crystal, system, theory, result
"4-atom In cluster on Ru(0001), with a full layer of H in fcc hollows", most favorable stacked or standing-up configuration, r2SCAN+rVV10, shortest In-In distance in the cluster 3.10 Å; nearest-neighbour distance to surface H 2.20 Å; Bader charge transfer from the cluster to the support (positive when the cluster loses electrons) 1.40 e; net Hirshfeld spin moment of the cluster 0.0 μ_B; adhesion energy relative to the free cluster frozen in its supported geometry (positive = bound) 5.49 eV
In_2 cluster on the clean TiN(100) surface, energetically best arrangement flat on the substrate, r2SCAN+rVV10, shortest In-In distance in the cluster 3.02 Å; nearest-neighbour distance to surface N 2.34 Å; Bader charge transfer from the cluster to the support (positive when the cluster loses electrons) -0.13 e; net Hirshfeld spin moment of the cluster 0.0 μ_B; adhesion energy relative to the free cluster frozen in its supported geometry (positive = bound) 3.25 eV